Computed values

At the DFT-PBEsol level, the band of the O-H stretch of weakly hydrogen-bonded OH2 bonded to Y (one mode per cell) at the reacting site after the step Y-O-H* + HfCl4 → Y-O-HfCl3* + HCl (earlier: YCp3 binds at O-H and loses Cp as CpH, then H2O replaces the grafted group's Cp with OH, releasing CpH (twice)) on α-cristobalite SiO2(101) with 4.9 single silanols per nm² (1.6 nm² cell) (remark: not checked against measurements; another conformer than in r2SCAN+rVV10; one OH had gained or lost an atom beforehand, which the equation doesn't show; the product may have lower forms; rough, from few k-points) shows an infrared band strength per cell, summed over the two in-plane axes of 430 km/mol.
At the r²SCAN+rVV10 level, the band of the O-H stretch of hydrogen-bonded OH bonded to Ga and In (the lower in wavenumber of 2 such; one mode per cell) at the reacting site before the step O-SiH2(NEt2)* + H2O → O-SiH2(OH)* + HNEt2 (earlier: SiH2(NEt2)2 binds at O-H and loses NEt2 as HNEt2) on amorphous InGaZnO$_{4}$ surface carrying 6.9 × 10¹⁴ OH/cm² (1.2 nm² cell) (remark: not checked against measurements; one small patch, and a learned potential made the glass) shows a surface-normal component of the infrared intensity per cell of 230 km/mol.
According to DFT-PBEsol, the band of the antisymmetric deformation of SiH3 bonded to Si (2 modes per cell) at the reacting site after the step SiH3CH3(g) → SiH3* + CH3* (at two bonded surface atoms (bare Si and bare Si)) on otherwise H-covered Si(110) (1.3 nm² cell) (remark: not checked against measurements; the product may have lower forms; rough, from few k-points) has an infrared band strength per cell, summed over the two in-plane axes of 170 km/mol.
At the rev-vdW-DF2 level, the band of the symmetric N-C stretch of CH3 bonded to N (4 modes per cell) at the reacting site after the step Ti(NMe2)4 → Ti(NMe2)3* + NMe2* on adsorbate-free Ru(0001) (1.0 nm² cell) (remark: not checked against measurements; the product may have lower forms) shows a surface-normal component of the infrared intensity per cell of 43 km/mol.
At the r²SCAN+rVV10 level, the band of the Hf-O stretch of OH bonded to Hf and In (mixed with the symmetric In-C stretch of CH3 bonded to In; In-O stretch of OH bonded to Hf and In; one mode per cell) at the reacting site after the step O-H* + InMe3 → O-InMe2* + CH4 on hydroxylated ($\bar{1}$11)-oriented monoclinic HfO$_{2}$ surface with 2.3 × 10¹⁴ terminal and 2.3 × 10¹⁴ bridging OH per cm² (1.3 nm² cell) (remark: not checked against measurements; noisy force constants; the product may have lower forms; less sure, as it couples to atoms that were held) shows a surface-normal component of the infrared intensity per cell of 7.0 km/mol.
At the DFT-PBEsol level, the band of the antisymmetric Si-C stretch of CH3 bonded to Si (mixed with the rock of CH3 bonded to Si; one mode per cell) at the reacting site after the step SiMe3Cl → SiMe3* + Cl* on bare α-Al2O3(0001) (1.4 nm² cell) (remark: not checked against measurements; other bonds also changed, which the equation doesn't show; the product may have lower forms; rough, from few k-points) shows an infrared band strength per cell, summed over the two in-plane axes of 27 km/mol.
According to DFT-PBEsol, the band of the antisymmetric deformation of CH3 bonded to O (4 modes per cell) at the reacting site after the step N-H* + SiPh(OMe)3 → N-SiPh(OMe)2* + MeOH on (0001) surface of β-Si$_{3}$N$_{4}$ bearing 6.0 NH$_{2}$ and 6.0 NH per square nanometer (1.5 nm² cell) (remark: not checked against measurements; the product may have lower forms) has a surface-normal component of the infrared intensity per cell of 6.2 km/mol.
At the rev-vdW-DF2 level, the band of the rock of CH3 bonded to N (the highest in wavenumber of 4 such; one mode per cell) at the reacting site before the step NMe2* → NMe* + CH3* (earlier: NMe2 is adsorbed alone) on bare Mo(110) (1.1 nm² cell) (remark: not checked against measurements) shows a surface-normal component of the infrared intensity per cell of 5.9 km/mol.